Calculated properties

| Compound | Symmetry | System | Method | Remark | Result |
|---|---|---|---|---|---|
| monoclinic La₂NiPtO₆ | C2/m, No. 12 | - | r2SCAN+rVV10 | not the ground state | theoretical maximum gap around the Fermi energy 1.595 eV; theoretical highest occupied to lowest unoccupied eigenvalue gap 1.595 eV |
| Al2PAs | R-3m | (11-20) surface, 7.2 Å film | SCAN+rVV10 | - | valence band maximum below the vacuum level 4.91 eV |
| rhombohedral Cs₃Rb₂AuBi₂ | R-3m, No. 166 | neutral point defect V_{Rb}, 32 atoms/cell | DFT-PBEsol | doubtful | total spin magnetic moment of the cell 0.427 μ_B; largest on-site spin moment 0.025 μ_B |
| Nb3B4 | Immm | (100) surface, 4.7 Å film | DFT-HSE06 | - | electronic density of states near the Fermi level (within about 0.2 eV) 0.331 states/eV per atom |